| Formula | Space group | Method | Formation energy [eV per atom] |
|---|---|---|---|
| ScRhCu2 | P4mm | DFT-r2SCAN | -0.41 |